Simulation summary

rev-vdW-DF2//r²SCAN+rVV10 gives the etch step H2O2(g) → H2O (near the surface, with no covalent bond to it) + O (on the site's own Si and its neighbour Si), with the surface's Si-Si (the named bond) parted (the first reaction of H2O2 near the Si-Si dimer bond of (*O)(*Si)(*SiH)SiH; O inserted in one of its back bonds) on Si(100)-(2×1):H with one H on each dimer atom (surface area of 1.18 nm² per cell) (remark: not checked against measurements) a ΔE$_{ads}$ before reaction (negative if bound) of -0.31 eV and a reaction energy from the separated reactants to the product of -5.47 eV.
r²SCAN+rVV10 predicts that the etch step (*O)2SiF2 + CH2F2(g) → (*O)SiF3 + *OCH2F (CH2F2 breaking the Si-O back bond) on α-quartz SiO$_2$(0001) with a geminal silanol density of 9.7 nm⁻² (simulation cell of 1.44 nm²) (remark: not checked against measurements) has a ΔE$_{ads}$ prior to reaction (< 0 when bound) of -0.39 eV, a reaction energy from separated reactants to product of 1.20 eV and an E(product) − E(separated reactants) at the best site found of 0.34 eV.
HSE06-D3(BJ)//r²SCAN+rVV10 predicts that the reaction SiHCl(g) + H* → SiH2Cl* (insertion in a surface bond) at a surface Ge atom next to Si on hydrogen-passivated silicon (001) surface with 2×1 periodicity (A = 2.36 nm² per surface cell) (remark: not checked against measurements) has an adsorption energy of the reactant before it reacts (negative values mean binding) of -1.08 eV and a reaction energy relative to the separated reactants of -2.75 eV.